First-principles data

Crystal	Case	Functional	Remark	Initial-state adsorption energy Ead (negative for binding) [eV]	Reaction energy from separated reactants to product [eV]
amorphous SiO2 with 1.4 free OH per nm²	etch step (*O)3SiF + H2O(g) → (*O)2SiF(OH) + *OH (H2O breaking the Si-O back bond), at the Si that starts bonded to F at 1.58, O at 1.63, O at 1.63 and O at 1.65 Å, whose 1.65 Å bond breaks, 1.45 nm² cell	rev-vdW-DF2//r2SCAN+rVV10	not checked against measurements; one patch of a glass that a learned potential made; one site of one small amorphous model; the surface is metastable, as it has a lower form	-0.78	-1.59